Simulation summary

Task: estimate the r2SCAN result for an O atom (bonded to 1 Ga and 2 Zn; 3.45 Å from the defect) at an O vacancy (charge 0; the missing O was bonded to 2 In and 1 Ga; nearest metals Ga at 1.2 Å, In at 1.8 Å, In at 2.6 Å, Ga at 3.3 Å and Zn at 3.6 Å) in underdense amorphous InGaZnO$_4$ of density 5.53 g/cm³ (remark: such values missed their lab check; a learned potential made the glass).
Answer: ¹⁷O quadrupole coupling constant (C_Q) 5.11 MHz and asymmetry parameter η of the electric field gradient tensor 0.13